Calculated properties

| Crystal | System | Theory | Remark | Result |
|---|---|---|---|---|
| an α-In2Se3-type monolayer of In2S3 | at -1% biaxial strain, in a form with sixfold metals and the middle anion centred (AbCaB), on the polar form's lattice | r2SCAN+rVV10 | not checked against measurements | ΔE_tot w.r.t. the polar polymorph -23.84 meV per 5-atom cell |
| polar orthorhombic (Pca21) Hf0.5Zr0.5O2 with C on 6.25% of the cation sites | stress-free, one quasi-random Hf15Zr15C2O64 cell, uniform polarization reversal with oxygen crossing the cation planes, through Pbcm | DFT (PBEsol) | not checked against measurements | ΔE_sw (switching barrier) 209.3 meV per formula unit; energy of the switched state relative to the initial state, with the dopant sites unchanged -1.4 meV per formula unit; c-axis spontaneous polarization, half the polarization change on switching 71.4 μC cm⁻² |
| tetragonal GeO2 | nitrogen incorporated on the oxygen sublattice (N_O), charge +2, spin 1/2, about C1 symmetry, nucleus: Ge with 6 O at 1.81 to 1.98 Å, 2.72 Å from the atom with the most spin | HSE06 hybrid DFT | this charge is never the stable one | ⁷³Ge NQCC (eQV_zz/h) 14.3 MHz; η_EFG 0.41; Voronoi atomic spin population ρ 0.010 electrons; s-projected spin magnetization within the atom's PAW sphere 0.004 electrons; atomic p spin population ρ_p (PAW sphere) 0.006 electrons; d contribution to the site's PAW-sphere spin magnetisation 0.003 electrons |
| initially clean Si(100)-p(2×2) with buckled dimers after adsorption of 10.2 Br atoms per nm² | reaction Br(g) → Br(surface), 1.18 nm² surface cell | HSE06//r2SCAN+rVV10 | r2SCAN+rVV10 missed its lab check on metals; a rebuilt layer, which a real surface needn't reach | mean differential reaction energy over the range from zero to this coverage -2.82 eV |